Simulation summary

zinc blende gallium(III) arsenide [F4̄3m], complex formed by a Si atom occupying a Ga lattice site and an O atom occupying an As lattice site (Si(Ga)–O(As)), charge state 0 by r2SCAN (remark: such values missed their lab check; one k-point can split like atoms by about 0.3 eV) → initial-state As 3d core-level binding-energy shift relative to the perfect crystal, averaged over 2 atoms 3.1 Å from the defect center 0.20 eV, As 3d initial-state CLS (binding-energy scale, perfect-crystal reference) of one atom at a distance of 3.2 Å from the defect centre 0.31 eV, initial-state As 3d core-level binding-energy shift relative to the perfect crystal, averaged over 4 atoms 3.9 Å from the defect center -0.01 eV, As 3d initial-state CLS (binding-energy scale, perfect-crystal reference) of one atom at a distance of 4.5 Å from the defect centre 0.07 eV
CuAu-I ordered InGaAs2 [P-4m2], interstitial As, In and Ga in alternate (001) planes (the real alloy is mostly random), charge +1 by r2SCAN (remark: such values missed their lab check; one k-point can split like atoms by about 0.3 eV) → initial-state As 3d core-level binding-energy shift relative to the perfect crystal, averaged over 2 atoms 4.7 Å from the defect center 0.20 eV